First-principles data

the reaction RhCp(CO)2* → Rh(cyclo[CCHCHCHCH])(CO)2* + H* on Rh(211) precovered with 1.7 (Cp) per nm² (cell cross-section 1.78 nm^2) was studied in harmonic transition-state theory on optB88-vdW//rev-vdW-DF2 (remark: the same calculation in rev-vdW-DF2 missed its lab check on clean surfaces' barriers; the layer rearranges into a higher form than its reference, and a lower one may exist; an adsorbate's ring lies on the surface, and has nearly left its metal; the search may have missed a lower arrangement of the layer; the barrier may be too low, as DFT didn't follow the whole path; DFT didn't follow the whole path; the saddle is mainly another motion than the bond's breaking; may be too fast, as any rise to the separated fragments isn't counted), where its log₁₀ of the forward rate constant kf (s⁻¹) at 200 °C equals 7.0, its log₁₀ of the forward rate constant kf (s⁻¹) at 300 °C equals 8.2 and its log₁₀ of the forward rate constant kf (s⁻¹) at 400 °C equals 9.0.

Within r²SCAN+rVV10, a Ti adatom on Al(100) (remark: functionals disagree on its spin) is found to have a dTS(ad–Al), shortest, lowest-barrier hop of 2.54 Å, an adatom z coordinate at the saddle point of the easiest hop, with the clean surface's topmost atom at z = 0 of 1.68 Å and an adatom local spin magnetic moment, magnitude, by Hirshfeld analysis at the saddle of the minimum-barrier hop of 2.04 Bohr magnetons.

The reaction 1/2 O2(g) → O(surface) on initially bare Au(111), after adsorbing 20.6 O per nm² (0.87 nm² cell) was studied in r²SCAN+rVV10 (remark: this method missed its lab check; a rebuilt layer, which a real surface needn't reach), where its mean differential reaction energy over the range from zero to this coverage equals -0.18 eV and its ΔEr averaged over the coverage interval starting at 13.7 nm⁻² and ending at this coverage equals -0.26 eV.

Within DFT-PBEsol, randomly placed Ar atoms on Cu sites in Cu (space group Fm-3m) (2.9 per 100 lattice sites) (remark: the lattice partly rebuilt itself on relaxing; a cell changed shape, which a film might not allow) is found to have a calculated density of 8.86 g/cm^3 and a volume change relative to the perfect crystal with the same number of lattice sites (uncertainty at least 0.5 percentage points) of 4.6 %.

Zr incorporated on the Al sublattice complexed with Ga incorporated on the Al sublattice (ZrAl–GaAl) in corundum (aluminium oxide) (charge 0, spin 1/2, about C1 symmetry, nucleus: O with 3 Al at 1.80 to 1.96 Å and 1 Zr at 2.07 Å, 2.07 Å from the atom with the most spin) was studied in r²SCAN on HSE06 geometries (remark: this charge is never the stable one), where its e²qQ/h for ¹⁷O equals 2.31 MHz and its net unpaired spin inside the atomic Voronoi polyhedron equals 0.068 electrons.

the reaction CH3CC* → CH2CC* + H* on Si-terminated Mo5Si3(110) was studied in r²SCAN+rVV10//rev-vdW-DF2 (remark: the same calculation in rev-vdW-DF2 missed its lab check; the barrier may be too low, as DFT didn't follow the whole path), where its activation barrier relative to the adsorbed reactant equals 1.42 eV.

Within r²SCAN+rVV10, the reaction H2O(g) → O(surface) + H2(g) on Cl-terminated Ge(111) (one Cl per top Ge) with 21.7 O per nm² adsorbed (1.25 nm^2 surface supercell) (remark: this method missed its lab check on metals; a rebuilt layer, which a real surface needn't reach) is found to have a mean differential reaction energy over the range from zero to this coverage of -0.06 eV.

Within HSE06 ΔSCF on r²SCAN+rVV10 geometries, an O atom (in C2H5O; bonded to C, and to 2 Hf of the surface) of reacted Si(OEt)4 (split into C6H15O3Si (on Hf and O) and C2H5O (on Hf)) on clean monoclinic HfO2(001) surface (adsorption density 0.95 nm⁻²) (remark: not checked against measurements; the surface is metastable, as it has a lower form; other products may be lower) is found to have an O 1s binding energy shift vs. O bound to C and Si in gaseous Si(OEt)4 of -0.47 eV.

Within r²SCAN+rVV10, Fe_6/TiC(100) (clean surface) (non-reacted adsorption configuration) (remark: this method missed its lab check; its magnetic state differs between methods) is found to have a ΔE(upright or heaped − flat-lying) of 0.20 eV.

An O atom (bonded to 3 In and 1 Ga; 3.15 Å from the defect) at an O vacancy holding two H (charge +2; as one H on metal and a hydroxyl; the missing O was bonded to 1 In, 1 Ga and 1 Zn; nearest metals Ga at 1.7 Å, In at 2.3 Å, Zn at 2.4 Å, In at 3.3 Å and Zn at 3.4 Å) in non-crystalline In–Ga–Zn oxide with [In]:[Ga]:[Zn] = 2:1:2 was studied in DFT-r2SCAN (remark: not checked against measurements; a learned potential made the glass; without the cell's charged background, about 0.2 eV higher per unit of positive charge; with the core hole its sign may differ), where its initial-state O 1s core-level binding energy shift relative to the O average in the defect-free film equals 0.49 eV and its O 1s BE shift (initial state only, same atom, defective minus pristine) equals 0.47 eV.

The etch step (*O)2Si(OH)2 + H2O(g) → (*O)Si(OH)3 + *OH (H2O breaking the Si-O back bond, with a neighbouring group of the surface as the proton's relay; once the site has reacted with 1 H2O) on amorphous SiO2 surface with 1.4 free OH/nm² (scission of the 1.63 Å bond at the Si with starting Si-O bonds of 1.61, 1.63, 1.63 and 1.64 Å, in-plane cell area 1.45 nm²) was studied in HSE06-D3(BJ)//r²SCAN+rVV10 with a ωB97M-V cluster correction (remark: not checked against measurements; one patch of a glass that a learned potential made; one site of one small amorphous model; the surface is metastable, as it has a lower form), where its adsorption energy ΔE_ads of the unreacted species (more negative = more strongly bound) equals -0.68 eV.

An Al atom (in C4H10AlO; bonded to O and C, and to 3 O of the surface) of the adsorbed product of the step O-H* + AlMe2(OiPr) → O-AlMe(OiPr)* + CH4 on (001)-oriented monoclinic ZrO2 after surface hydroxylation (7.5 × 10¹⁴ OH/cm² in bridging sites) (adsorption density 0.93 nm⁻²) was studied in HSE06 ΔSCF on r²SCAN+rVV10 geometries (remark: its lab check passed, but had no case like this; its calibration, in a metal, may not carry over; the product may have lower forms), where its Al 2p3/2 BE (vs. E_vac of the adsorbate-free surface, one-point calibration to experiment) equals 78.32 eV.

outward diffusion of F at the Mo(100) surface (the most weakly bound atom of an adsorbed layer of 10.1 F atoms/nm² (8 per cell), with the others left on the surface, from its most stable site 2.15 to 4.3 Å deep to that up to 2.15 Å deep) was studied in BEEF-vdW on rescaled rev-vdW-DF2 geometries (remark: not checked against measurements; not the effective barrier, as the route passes a lower minimum that would trap the atom), where its saddle-point energy relative to the initial site, ZPE not included equals 0.04 eV.

interstitial In in amorphous CaMgSi2O6 (q = +1, cell-to-cell mean) was studied in r²SCAN+rVV10 on r²SCAN geometries (remark: not checked against measurements; a learned potential made the glass; a lower path may be missing), where its overall barrier to travel 10 Å from the most stable position equals 2.37 eV.

Within ωB97M-V/SMD//B3LYP-D4, the cleavage of the Zn–Te bond by HCl in water for the Zn(OH)(H2O)2-TeH cluster model of ZnTe (explicit solvation by 3 extra waters, 1 molar etchant in preassociated form, bond from metal to entering group formed first) (remark: this method missed its lab check; includes the metal's uptake of water; the metal may hold too few waters) is found to have a Gibbs free energy of the reactant complex relative to the separated reactants at 25 °C of -60.5 kJ/mol, a free energy of the Zn–Cl bond-forming transition state TS1 relative to the isolated reactants at 25 °C of -46.6 kJ/mol, a Gibbs free energy of the intermediate (bond intact, new non-water ligand on the metal) relative to the separated reactants at 25 °C of -79.4 kJ/mol and a ΔGPC relative to isolated reactants (T = 25 °C) of -47.1 kJ/mol.

gaseous MnO3Cl (name: chlorotrioxomanganese) was studied in binary-encounter-Bethe (BEB) theory on G0W0 levels//ωB97X-D3(BJ) (remark: not checked against measurements), where its electron-impact TICS at 15 eV equals 0.718 Å², its electron-impact TICS at 20 eV equals 2.83 Å², its electron-impact TICS at 30 eV equals 6.05 Å², its electron-impact TICS at 50 eV equals 9.23 Å², its electron-impact TICS at 70 eV equals 10.3 Å² and its electron-impact TICS at 100 eV equals 10.5 Å².

hafnium disulphide (HfS2) (space group P-3m1, No. 164) (1T polytype, pulled in tension in the [0001] direction, other stresses relaxed) was studied in r²SCAN+rVV10, where its minimum acoustic wave modulus ρv_min² (8.8% strain in tension) equals 1.4 GPa.

Within DD-r²SCAN + one-dimensional multiphonon theory with HSE06 coupling, an O-site vacancy complexed with Ga incorporated on the Zn sublattice (VO–GaZn) in zinc(II) oxide (ZnO) (N↑ − N↓ equivalent to 0 μB at q = +3 and 1 μB at q = +2, higher-lying local minimum at q = +3) (remark: one charge is never the lowest (negative U); the pair isn't bound at some charges; from an extrapolated curve; near or past the s-wave limit, so it only shows fast capture; such values missed their lab check badly, and real capture can be far faster) is found to have an electron-capture cross section of the +3 charge state at room temperature, direct multiphonon process of 2e-12 cm².

The reaction InI2* + F* + SiI4(g) → InI3* + SiFI3(g) at a top In atom (originally bonded to 3 O and 3 F) on fluorinated In2O3(111) surface of the bixbyite phase at a F coverage of 3.4 nm⁻² (1.78 nm^2 surface supercell) was studied in RPBE//r²SCAN+rVV10 (remark: not checked against measurements; a state may be metastable), where its reaction energy of the ligand uptake step equals -0.51 eV.

Within DFT-HSE06, Ga on the As site complexed with Cu incorporated on the Ga sublattice (GaAs–CuGa) in gallium(III) arsenide (GaAs) (most stable configuration of each charge state) is found to have a lowest principal value of the defect elastic dipole, q = -1, Fermi energy at the valence-band maximum (expansion positive) of -7.5 eV, a median eigenvalue of Pij for q = -1 and EF = Ev (positive = lattice expansion) of 1.0 eV and a largest principal value of the elastic dipole tensor in charge state -1 with the Fermi level at the VBM (positive for lattice expansion) of 6.3 eV.

HCOOH* dissociating to HCOO* + H* on Ru(10-15) at 2.4 Me-amd/nm² (1.69 nm² cell, Me-amd: N,N'-dimethylacetamidinate) was studied in r²SCAN+rVV10//rev-vdW-DF2 (remark: not checked against measurements), where its reaction energy relative to isolated adsorbed species, without coadsorbate interactions equals -1.36 eV.

Within r²SCAN with half a core hole, an O atom (neighbours Zn at 1.90 Å (which has 4 O), Zn at 1.95 Å (4 O), In at 2.09 Å (5 O), Zn at 2.09 Å (5 O); 3.29 Å from the defect) at an O vacancy (charge 0; the missing O was bonded to 1 In, 1 Ga and 1 Zn; nearest metals Ga at 1.6 Å, In at 2.4 Å, Zn at 2.5 Å, Zn at 2.8 Å and In at 3.0 Å) in InGaZnO4 quenched into the amorphous state at 270 K ps⁻¹ (remark: such values missed their lab check; a learned potential made the glass; it may ionize in a larger cell) is found to have an E_onset(with defect) − E_onset(without defect) for the same atom's O K-edge absorption of -0.64 eV and a defect-induced shift of the same atom's O K-edge absorption centroid of -0.01 eV.

Interstitial Na in Al8SbAs7 (space group F-43m) (an ordered alloy) was studied in r²SCAN with HSE06 band edges (remark: a lower state may be missing), where its maximum stable charge state, q_max equals 1 e and its minimum stable charge state equals 0.00 e.

Within r²SCAN+rVV10, 1L-SnSe2 on polar 1L-In2Te3 (α-In2Se3 type) (2×2 SnSe2 on the tetrahedral side of a √3×√3 polar layer strained to match, 30° twist, P toward SnSe2) (remark: not checked against measurements; rough, as the gap is nearly or fully closed) is found to have a valence band maximum relative to the vacuum above (at 0.50 of the way from Γ to K in the supercell's folded zone) of -5.294 eV, a share of the VBM partial charge density in layer 1 from the bottom of 100 %, a share of the VBM partial charge density in layer 2 from the bottom of 0.00 %, a conduction band edge position at the folded-zone centre, referred to the vacuum above the upper surface of -5.296 eV, a contribution of layer 1 from the bottom to the conduction band minimum of 1 % and a contribution of layer 2 from the bottom to the conduction band minimum of 99 %.